DFT results

Q: What does r²SCAN give for the (110) face of cubic Y6Al2CH in Fm-3m, #225?
A: The surface energy is 1.16 J/m².

Task: estimate the r²SCAN result for the (100) face of orthorhombic MgRhIn in Fdd2, #43.
Answer: surface energy 1.08 J/m²